BaCaSn2O6 (space group Imm2) was studied in HSE, where its calculated band gap equals 3.3 eV.
Within HSE, BaYPt2 (space group P4/mmm) (using the CaYPt2 cell parameters) is found to have a calculated band gap of 0.0 eV.
Within r2SCAN+D3(BJ)-ATM, KZrAsO5 (space group C2/c) is found to have a calculated band gap of 3.8 eV.
Within DD-RSH-CAM, AlSb (P = 3 GPa) is found to have a calculated band gap of 1.6 eV. In the lab, AlSb (F-43m) at ambient pressure shows a band gap of 1.6 eV (300 K).
Au4Si (space group I-42m) (-4.5% uniaxial strain along [110]) was studied in optB88-vdW, where its calculated band gap equals 0.0 eV.
Within GW (G₀W₀@HSE06), InAl3P2As2 (space group Cmm2) is found to have a calculated band gap of 2.1 eV.
MnHgS2 (space group Pmc21) was studied in GGA-PBEsol (remark: not the ground state), where its calculated band gap equals 0.0 eV.
Within sX-LDA, CdLuAsS (space group R3m) (using the CdInAsS cell parameters) is found to have a calculated band gap of 1.3 eV.
Within DD-RSH-CAM, KScO2 (space group P63/mmc) is found to have a calculated band gap of 7.2 eV.
wurtzite CdSe (P = 2 GPa) was studied in r2SCAN+D4, where its calculated band gap equals 1.2 eV. Measurements on CdSe (hexagonal, P63mc) at ambient pressure find a band gap of 1.74 eV.
Sc2C (space group R-3m) was studied in r2SCAN+rVV10, where its calculated band gap equals 0.0 eV.
Within HSE, BaMg2O3 (space group Immm) (P = 8 GPa) is found to have a calculated band gap of 4.7 eV.